DFT results

Compound  System  Theory  Remark  Result
Ru in bcc Mo (lattice diffusion)  -  PBEsol  the same calculation in r2SCAN missed its lab check  energy of the substitutional Ru above the most stable state of Ru there 0.00 eV; energy of the pair of substitutional Ru and a vacancy on Mo sites above the most stable state of Ru there 2.62 eV
interfacial diffusion of Ru at the Cu(111)/Ti(0001) coincidence interface  matched at 4:3 surface cells, rotated by 30°, Ti strained by -0.6% and -0.6%  r²SCAN  this method missed its lab check; an idealized interface  energy of the substitutional Ru above the most stable state of Ru there 0.00 eV